DFT results

- a single Ag adatom on bare β-Si3N4(0001), unreacted with the surface: HSE06+D3(BJ)//r2SCAN+rVV10 (remark: the same calculation in r2SCAN+rVV10 missed its lab check; the surface is metastable, as it has a lower form) energy released on adsorbing a free atom from vacuum (positive if exothermic) 2.29 eV
- Ga vacancy near the interface of amorphous SiO2 on amorphous InGaZnO4 (model 2), in the amorphous InGaZnO4, 2.4 Å away from interface 1: HISS (remark: one site in one model; shallow levels aren't counted; the defect moves or rebonds away from this site; includes a wider rearrangement of the stack) equilibrium trap charge state with E_F at E_v of a-InGaZnO4 1 e, stable charge state at the CBM of amorphous InGaZnO4 -3 e
- a Si dangling bond (backed by three Si) near the interface of Hf0.5Zr0.5O2/SiO2 on Si(001), 0.7 Å into the Si from interface 4, the lower (001) face of Si against SiO2: TASK (remark: one site in one model; one charge is only metastable; the same calculation in HSE06 failed its lab check) trap energy E_T − E_V for the +1/0 transition, referenced to the Si valence band -0.33 eV
- reaction of the silicon oxynitride model cluster Si(OSiH3)(NH2)2-NHSiH3 with aqueous OH⁻ to break the Si–N bond, 3 additional explicit water molecules, 1 M etchant, associative pathway, not the lowest path found: PBE0-D3(BJ)/SMD//B3LYP-D4 (remark: this method missed its lab check; ωB97M-V's Si-N barriers are far below those from measured etch rates) Gibbs free energy barrier at 25 °C (largest rise from the reactants or any preceding minimum) 57.8 kJ mol⁻¹